DFT results

With ωB97M-V//ωB97X-D3(BJ), we obtain for gaseous FeBr(CO)3 (name: bromotricarbonyliron) (remark: not checked against measurements) an anion vertical detachment energy of 3.03 eV.
Calculations on gaseous Ti(NH2)(NMe2) (name: amido(dimethylamido)titanium) with PBE0-D3(BJ)//ωB97X-D3(BJ) (remark: not checked against measurements) yield an anion vertical detachment energy of 0.31 eV.
With ωB97M-V//ωB97X-D3(BJ), we obtain for gaseous ZrCl(NH2)3 (name: triamidochlorozirconium) (remark: not checked against measurements; the ion is at best metastable) an anion vertical detachment energy of 0.93 eV.
With B2GP-PLYP-D3(BJ)//ωB97X-D3(BJ), we obtain for gaseous WS3 (name: tungsten trisulfide) (remark: not checked against measurements; lacks the spin-orbit correction) an anion vertical detachment energy of 4.26 eV.